{"compound": "MgCoTeO6", "space_group": "P-31c, #163", "method": "HSE06 hybrid DFT", "ε∞": 4.79, "index of refraction": 2.19, "Δn": 0.482, "normal-incidence reflectivity from ε∞": 0.139, "electronic dipole polarizability [Å³ per formula unit]": 12.6}
{"compound": "KHTeOF4", "space_group": "P21, #4", "system": "CB electrons", "method": "HSE06 with spin–orbit coupling", "Seebeck coefficient at 900 K and a carrier concentration of 1e+18 cm⁻³ [uV/K]": -710, "Seebeck coefficient at 900 K and a carrier concentration of 1e+19 cm⁻³ [uV/K]": -511, "Seebeck coefficient at 900 K and a carrier concentration of 1e+20 cm⁻³ [uV/K]": -315, "Seebeck coefficient at 900 K and a carrier concentration of 1e+21 cm⁻³ [uV/K]": -134}